{"formula": "PbAs2S2Te2", "sg": "R-3m", "xc": "rVV10", "mean atomic volume [Å³/atom]": 27}
{"formula": "Mg2Zn3S3Se2", "sg": "R3m", "xc": "PET-MAD-S 1.6 (machine-learned potential)", "mean atomic volume [Å³/atom]": 22}
{"formula": "InAl4BN6", "sg": "P3m1", "xc": "PET-OMat-S (machine-learned potential)", "mean atomic volume [Å³/atom]": 11}
{"formula": "Pb3Hg3S2Se4", "sg": "P4mm", "xc": "WC", "mean atomic volume [Å³/atom]": 25}